According to rev-vdW-DF2, adsorbed N2H4 → adsorbed NH2NH + adsorbed H on Ru(0001) bearing 3.1 Me-amd ligands per nm² (1.59 nm² cell, Me-amd: N,N'-dimethylacetamidinate) (remark: this method missed its lab check on clean surfaces' barriers; the clean surface's cell may differ in width) has a change in transition-state energy from the clean surface, with both energies relative to the gas of 0.96 eV.